DFT results

compound  symmetry  case  functional  result
AgHgS  P21/c  -  r2SCAN  electronic permittivity by r2SCAN 9.30
Mg16 P1 S15  No. 42  -  r2SCANh  calculated band gap 1.54 eV
BeGeAsP  Cc  -  HSE06  calculated least direct gap 1.71 eV; calculated band gap with spin-orbit coupling 1.31 eV; density 4.21 g/cm³; energy above competing phases 4 meV/atom
Al5 Ni3 Zr2  No. 36  -  r2SCAN  bulk modulus 137 GPa
Bi3 Sb1 Te6  No. 160  -  HSE06  calculated band gap 0.78 eV
Mo3Si4  I4/mmm  interstitial F  r2SCAN  binding energy of one added F atom -1.22 eV; volume that one added F atom takes up 15.3 Å³; change of the cell's net moment with one F atom added 0.00 μB
Al1 Ti2 Zr1  No. 38  -  r2SCAN  formation energy -0.25 eV/atom
Ru2 Y1 Zr1 (114)  No. 123  -  PBEsol  surface energy 2.22 J/m2